DFT results

According to r²SCAN, rock-salt Al0.67Sc0.33N doped with 4.17 at.% La (cation basis) (stress-free, one quasi-random Al30Sc16La2N48 cell) (remark: not checked against measurements) has an a-axis lattice constant of 4.294 angstrom. According to transition-state theory on HSE06-D3(BJ)//r2SCAN+rVV10, the reaction PCl3 → PCl2* + Cl* on clean Ge(100)-p(2×2) with buckled dimers (1.28 nm² cell, gas at 10 Pa) (remark: r2SCAN+rVV10 missed its lab check on sticking probabilities; a by-product's leaving isn't counted; a lower path may exist; the product can fall back, so it assumes a further step that takes 1 s) has a log10 of the net rate per site in s⁻¹ at 150 °C, ignoring competing reactions of 4.3, a log10 of the net rate per site in s⁻¹ at 250 °C, ignoring competing reactions of 4.3, a log10 of the net rate per site in s⁻¹ at 350 °C, ignoring competing reactions of 4.2 and a log10 of the net rate per site in s⁻¹ at 450 °C, ignoring competing reactions of 3.7.